Simulation summary

1. α-cristobalite SiO2(101) with 4.9 Q³ silanols/nm², N atom (in F4H2NW; bonded to 2 H and W) of the adsorbed product of the step O-WF5* + NH3 → O-WF4(NH2)* + HF (earlier: WF6 binds at O-H and loses F as HF), coverage 0.61 per nm²: r2SCAN on r2SCAN+rVV10 geometries (remark: the product may have lower forms) atoms-in-molecules (AIM) charge on N in the ground state -1.21 e, N Bader charge (core-hole state, incl. hole charge) -1.23 e, Bader electron gain ΔN of the adsorbate in response to core ionization (overestimates the transferred charge) 0.17
2. hcp Ru(0001) roughened by a compact island of about half a monolayer of its own atoms, 101 Å² surface cell: LAK + Boltzmann transport (remark: the same calculation in r2SCAN missed its lab check) 1 - p (0 for a specular surface) 0.699, Δρ·d per surface, thick-film limit 5.01 μΩ cm nm
3. aqueous half-reaction [MoF5(OH)]⁻ + e⁻ ⇌ [MoF5(OH)]²⁻: ωB97M-V/C-PCM//B3LYP-D4 with no outer waters and a literature proton hydration energy (remark: the same calculation in ωB97M-V/SMD missed its lab check) standard redox potential (vs. SHE) 0.32 V
4. SiMe2Cl2 adsorbed on bare Rh(111), coverage 1.01 per nm², reacted: split into SiC2H6Cl (on Rh) and Cl (on Rh), 1 Si-Cl bond opened: vdW-DF2 (remark: the same calculation in r2SCAN+rVV10 missed its lab check; other products may be lower) reactive chemisorption energy, gas-phase reference (negative = exothermic) -1.17 eV
5. amorphous In-Ga-Zn oxide (In:Ga:Zn = 5:1:6), In atom (bonded to 5 O; to 6 O without the defect; 2.66 Å from the defect) at an O vacancy (charge 0; the missing O was bonded to 2 In, 1 Ga and 1 Zn; nearest metals Ga at 1.6 Å, In at 1.8 Å, Zn at 2.3 Å, In at 2.7 Å and In at 3.5 Å): r²SCAN (remark: such values missed their lab check, which had only other elements; a learned potential made the glass) QCC C_Q for In-115 -285 MHz, electric-field-gradient (EFG) asymmetry η 0.29
6. (CH3)3CNH2* → (CH3)3CNH* + H* on the N-terminated ε-TaN(10-11) surface: r2SCAN+rVV10//rev-vdW-DF2 (remark: the same calculation in rev-vdW-DF2 missed its lab check) activation barrier relative to the adsorbed reactant 0.86 eV, TS energy vs. gas-phase reactant -1.30 eV
7. Ti(0001) with 7.6 F per nm² on its terrace, etch step *TiF + *F → TiF2(g) (the Ti is an adatom, and takes F from the terrace), 1.19 nm² cell: transition-state theory on r2SCAN+rVV10 (remark: not checked against measurements; r2SCAN+rVV10's magnetism here may be an artefact; the initial surface has a lower form; the products lie above the transition state) log10(k [s⁻¹]) of the activated step at 25 °C 3.0, log10(k [s⁻¹]) of the activated step at 250 °C 7.4, log10(k [s⁻¹]) of the activated step at 600 °C 9.7
8. titanium disilicide (space group No. 70), free-standing (001) slab, 2.34 nm thick,, with a the shortest axis and c the longest, 11 atomic layers, 300 K, current along [1-10], by projection on atomic spheres: r²SCAN G_layer/G_total (ballistic, layer 1 from the top, Ti/Si) 11.6 %, G_layer/G_total (ballistic, layer 2 from the top, Ti/Si) 6.6 %, G_layer/G_total (ballistic, layer 3 from the top, Ti/Si) 8.3 %, G_layer/G_total (ballistic, layer 4 from the top, Ti/Si) 8.4 %, G_layer/G_total (ballistic, layer 5 from the top, Ti/Si) 8.2 %, G_layer/G_total (ballistic, layer 6 from the top, Ti/Si) 9.3 %